Computed values

Q: What does r2SCAN+U, at 0 K, by one route give for trigonal La2BiFe3O9 [P3c1, no. 158]?
A: The spontaneous polarization P_s is 40.3 μC/cm2.

Task: estimate the r2SCAN+rVV10 result for hexagonal W7Te6S8 [P-6, no. 174].
Answer: crystallographic density D_x 8.10 g/cm3 and cohesive energy (E_coh) 5.22 eV/atom

Q: What does Boltzmann equation in r2SCAN+U give for Lu2MoO6 [P2/c] (temperature: 300)?
A: The r2SCAN+U direction-averaged lattice thermal conductivity κ_L at room temperature is 4.40 W/m-K, the lowest directional κ_L at room temperature (r2SCAN+U, phonon BTE) is 3.79 W/m-K, the κ_L,max/κ_L,min at room temperature from the r²SCAN+U phonon BTE is 1.35, the r2SCAN+U average phonon linewidth-to-frequency ratio at room temperature is 2.2 % and the coherence fraction κ_C/κ_L at room temperature (r2SCAN+U, BTE) is 11.44 %.

Q: What does r²SCAN give for the (111) facet of cubic Ba2Pb [Fm-3m, no. 225]?
A: The ionization potential (IP) is 2.2 eV.